Simulation summary

When polar Pca2₁ HfO$_2$ with cation-site fractions of 3.12% Mg and 3.12% W (stress-free, one Hf$_{30}$MgWO$_{64}$ SQS, homogeneous ferroelectric reversal along the tetragonal-mediated path) is calculated with HSE06 on r²SCAN+rVV10 geometries (remark: the tetragonal structure is no minimum here, so the path may pass by others), the calculated band gap (at the transition state) is 4.10 eV. We ran r2SCAN on a Ga atom (bonded to 4 O; 3.25 Å from the defect) at an O vacancy with one H 3.1 Å away (charge -1; as H on metal; the missing O was bonded to 1 Ga and 2 Zn; the metals nearest to the vacant site are Zn at 1.6 Å, Ga at 1.6 Å, Zn at 2.2 Å, Zn at 2.6 Å and In at 3.3 Å) in amorphous phase of In-Ga-Zn-O with 2:1:1 cation stoichiometry (remark: not checked against measurements; a learned potential made the glass; the structure isn't a minimum in HSE06; it may ionize in a larger cell; metals trap two of the electrons, and in HSE06 such forms are almost never as stable as charge +1; without the cell's charged background, about 0.2 eV higher per unit of positive charge; with the core hole its sign may differ) and found that its initial-state Ga 1s binding-energy shift (relative to its element's mean in the defect-free film) is -0.18 eV and its initial-state Ga 1s binding-energy shift (relative to the same atom without the defect) is 0.06 eV. We ran rev-vdW-DF2 on the band of the rock of GeH3 bonded to Si (mixed with the motion of the slab's own bonds; 2 modes per cell) at the reacting site before the step GeH3* → GeH* + H2(g) (at two bonded surface atoms (Si-GeH3 and Si-H)) on otherwise H-passivated (110) surface of Si (computational cell 1.3 nm² in area) (remark: not checked against measurements) and found that its infrared intensity (per cell, field normal to the surface) is 1.7 km/mol. We ran HISS on the complex formed by the vacancy and an interstitial H atom in C (space group Fd$\bar{3}$m, cubic) (total spin moment of 1 μB in the 0 charge state and 2 μB in the -1 charge state) (remark: may be a broken-symmetry spin state; such values missed their lab check) and found that its vertical emission energy if radiative (electron capture at charge 0) is 3.01 eV, its vertical photoionization energy (electron release from charge -1) is 3.28 eV, its vertical emission energy if radiative (hole capture at charge -1) is 2.74 eV and its vertical photoionization energy (hole release from charge 0) is 3.01 eV. When a C atom (bonded to 3 H and Si; one of 3 alike) of intact adsorbed SiHMe3 on amorphous HfO$_2$ with a surface fluorine density of 6.7 nm⁻² (surface coverage 0.84 nm⁻²) is calculated with PBEsol ΔSCF on r²SCAN+rVV10 geometries (remark: not checked against measurements; one small patch, and a learned potential made the glass; the surface is metastable, as it has a lower form), the core-level C 1s binding-energy shift (relative to C bonded to 3 H and Si in gaseous SiHMe3) is -0.13 eV. When the dissociation of adsorbed Cp into adsorbed cyclo[CCHCHCHCH] and an adsorbed H atom on Pt(111) is calculated with harmonic transition-state theory on RPBE//rev-vdW-DF2, the log10 of the forward rate constant in s⁻¹ (200 °C) is -0.6, the log10 of the forward rate constant in s⁻¹ (300 °C) is 1.9, the log10 of the forward rate constant in s⁻¹ (400 °C) is 3.7 and the log10 of the backward rate constant in s⁻¹ (300 °C, per site at unit coverages) is 8.0. When a single adatom of Al on a one-layer-thick WSe$_2$ sheet is calculated with rev-vdW-DF2 (remark: the same calculation in r2SCAN+rVV10 missed its lab check on barriers; the program warned about an electronic state), the hopping diffusion barrier in the easiest direction is 0.172 eV. We ran optB88-vdW//rev-vdW-DF2 on the decomposition of SiH$_3$CH$_3$* to SiH$_2$CH$_3$* + H* over silicon-terminated NbSi$_2$(10$\bar{1}$2) with preadsorbed iodine (5.2 atoms/nm²) (slab area 1.53 × 10⁻¹⁴ cm² per cell) (remark: the same calculation in rev-vdW-DF2 missed its lab check on clean surfaces' barriers; the surface itself rearranges; the layer rearranges into a higher form than its reference, and a lower one may exist; any barrier to entering the layer is left out) and found that its energy of the transition state relative to the gas-phase reactant is -0.30 eV. We ran rev-vdW-DF2 on atomic N adsorbed on Ru(0001) precovered with 1.3 cod per nm² (1.59 nm² cell, cod: 1,5-cyclooctadiene) (remark: this method missed its lab check on clean surfaces) and found that its formation energy (against NH3(g) and H2(g)) is -0.38 eV. When a Zr atom (in Cl3Zr; bonded to 3 Cl, and to N of the surface) of the adsorbed product of the step ZrCl4 → ZrCl3* + Cl* on bare TiN(100) (coverage 0.86 per nm²) is calculated with PBEsol ΔSCF on r²SCAN+rVV10 geometries (remark: not checked against measurements; the product may have lower forms; less sure for a transition metal in a compound), the core-level Zr 3d5/2 binding-energy shift (relative to Zr bonded to 4 Cl in gaseous ZrCl4, after adding the adsorbate-free surface's work function) is -5.86 eV. We ran LAK on r²SCAN geometries on a Zn atom (neighbours O at 1.92, 2.01 and 2.14 Å; nearest metal Zn at 2.68 Å; 3.04 Å from the defect) with the most spin in its sphere at an O vacancy holding one H (charge 0; as H on metal; the missing O was bonded to 3 In; nearest metals In at 2.0 Å, In at 2.0 Å, In at 2.3 Å, Zn at 2.8 Å and Zn at 3.0 Å) in amorphous In-Ga-Zn oxide (In:Ga:Zn = 4:2:3) (remark: not checked against measurements; a learned potential made the glass; it may ionize in a larger cell; the isotropic part lacks core polarization; this form is never the stable one in HSE06) and found that its isotropic ⁶⁷Zn hyperfine coupling is 549 MHz, its principal ⁶⁷Zn hyperfine value (smallest in size) is 537 MHz, its principal ⁶⁷Zn hyperfine value (middle in size) is 539 MHz and its principal ⁶⁷Zn hyperfine value (largest in size) is 572 MHz. When the etch reaction LaCl3(s) + 3 Hdmae(g) → La(dmae)3(g) + 3 HCl(g) (dmae = 2-dimethylaminoethoxide) of bulk LaCl3 (space group P63/m) is calculated with rev-vdW-DF2//r²SCAN+rVV10 (remark: only r2SCAN+rVV10 has a lab check's verdict), the overall reaction energy per atom removed is 3.46 eV. We ran LAK on r²SCAN geometries on the 18 Ga atoms in amorphous In-Ga oxide (In:Ga = 3:1) (defect-free, quenched sample 6) (remark: such values missed their lab check; a learned potential made the glass) and found that its mean size of the quadrupole coupling C_Q of ⁷¹Ga (over all) is 15.2 MHz, its mean size of the quadrupole coupling C_Q of ⁷¹Ga (over the 10 bonded to 4 O) is 15.7 MHz and its mean size of the quadrupole coupling C_Q of ⁷¹Ga (over the 6 bonded to 5 O) is 15.2 MHz. We ran optB88-vdW//rev-vdW-DF2 on Ru(C6H6)(chd) adsorbed on Al/Ru-terminated RuAl(110) (chd: 1,3-cyclohexadiene) (remark: the same calculation in rev-vdW-DF2 missed its lab check on binding energies) and found that its harmonic free energy of adsorption at 10 Pa (200 °C) is 0.24 eV, its harmonic free energy of adsorption at 10 Pa (300 °C) is 0.51 eV and its harmonic free energy of adsorption at 10 Pa (400 °C) is 0.78 eV. We ran HSE06 on the complex formed by a Zr atom occupying an Al lattice site and a Zr atom occupying an Al lattice site in wurtzite AlN (space group P6$_3$mc, hexagonal) (charge +1, spin 1/2, about Cs symmetry, nucleus: Al with 4 N at 1.86 to 1.91 Å, 3.11 Å from the atom with the most spin) (remark: the isotropic part lacks core polarization) and found that its principal ²⁷Al hyperfine value (smallest in size) is 0.25 MHz, its principal ²⁷Al hyperfine value (middle in size) is -8.64 MHz and its principal ²⁷Al hyperfine value (largest in size) is -8.64 MHz. When vacancy-mediated Zr diffusion in RhAl (space group Pm$\bar{3}$m, cubic) (Rh sublattice, paired with V_Rh, rich limits at the elemental references or the onset of spontaneous vacancy formation, other compounds not considered) is calculated with RPBE on r²SCAN geometries (remark: the same calculation in r2SCAN missed its lab check; may not be converged with the cell's size; an upper bound; diffusion in real samples may be far faster), the activation energy of diffusion with equilibrium vacancies (Rh-rich) is 4.71 eV and the activation energy of diffusion with equilibrium vacancies (Al-rich) is 3.12 eV. When aqueous Si-OH at a bridgehead of the cage Si(OSiH2O)3SiH (reactant, before attack at the bond written as a dash) is calculated with B3LYP-D4/C-PCM, the Si-O distance (bond to the leaving group) is 1.620 Å. We ran r²SCAN + T-matrix and Boltzmann transport on a Li atom occupying an In lattice site in bixbyite In$_2$O$_3$ (space group Ia$\bar{3}$, cubic) (C2-symmetry In site, charge +1, N↑ − N↓ = 1, free carriers not scattering phonons) (remark: this method missed its lab check on dopants that give free carriers; the defect's scattering is probably a little low; leaves out scattering by the defect's spin or reorientation; rough, as an atom is too loosely held to be harmonic) and found that its threshold defect concentration (lowering the lattice thermal conductivity at 300 K by 10%) is 2.3e+19 cm⁻³ and its threshold defect concentration (lowering the lattice thermal conductivity at 300 K by 50%) is 3.7e+20 cm⁻³. We ran LAK on r²SCAN geometries on MgZnO2 (Pmc21) with Ge on 3.12% of the Mg sites (6.6×10²⁰ cm⁻³) (ordered alloy, periodic array of neutral dopants, at the undoped r2SCAN lattice, no spin-orbit coupling) (remark: not checked against measurements) and found that its calculated mean energy of the Ge s level in the gap (above the valence band edge) is 1.53 eV, its calculated bottom of the Ge s level in the gap (above the valence band edge) is 1.46 eV, its calculated top of the Ge s level in the gap (above the valence band edge) is 1.55 eV, its filling of the Ge s level in the gap is 100 % and its share on Ge of the Ge s level in the gap is 29 %. When H$_2$O* → OH* + H* on Mo(321) already carrying 2.7 × 10¹⁴ CH$_2$CHCH$_2$/cm² (slab area 1.11 × 10⁻¹⁴ cm² per cell) is calculated with r²SCAN+rVV10//rev-vdW-DF2 (remark: the same calculation in rev-vdW-DF2 missed its lab check on clean surfaces' barriers; any barrier to entering the layer is left out), the energy of the transition state relative to the gas-phase reactant is -0.40 eV. When the complex formed by a N atom occupying an O lattice site and a Si atom occupying an Y lattice site in C-type Y$_2$O$_3$ (defect charge +1, C1 point symmetry) is calculated with RPBE at r²SCAN's lattice, the mean distance from Si to 3 O neighbours (for the defect's Si) is 1.706 Å and the bond length N-Si (at the defect) is 1.783 Å. When tetragonal (P42/nmc) ZrO$_2$ doped with 12.5 at.% Ce (cation basis) (Zr$_{28}$Ce$_4$O$_{64}$ SQS supercell, one configuration, matched to the polar phase's (001) plane at +2% biaxial strain, own lowest-energy orientation) is calculated with r2SCAN (remark: the same calculation in r2SCAN+rVV10 missed its lab check; the tetragonal cell is distorted, and is tetragonal only on average), the energy relative to the polar Pca21 film is -16.5 meV per formula unit. When the complex formed by a C atom occupying an O lattice site and a F atom occupying an O lattice site in monoclinic ZrO$_2$ (charge 0, spin 1/2, on the O site with 4 Zr at a mean 2.21 Å and the O site with 3 Zr at a mean 2.09 Å, about C1 symmetry, nucleus: Zr with 6 O at 2.08 to 2.26 Å and 1 C at 2.27 Å, 2.27 Å from the atom with the most spin) is calculated with r²SCAN on HSE06 geometries (remark: this charge is never the stable one; the isotropic part is numerically unsure by about 3 MHz; the isotropic part lacks core polarization; in a test radical the isotropic part was over 25% off the all-electron value), the isotropic ⁹¹Zr hyperfine coupling a is -35.7 MHz. When SiCl4 adsorbed on Si-terminated CoSi2(111) precovered with 3.4 (EtCp) per nm² (1.49 nm² cell) is calculated with rev-vdW-DF2 (remark: the layer has a lower arrangement that the search missed), the net Bader charge on the adsorbate is 0.00 e, the work function change on adsorption is 0.03 eV and the highest harmonic wavenumber of the adsorbate is 588 cm-1.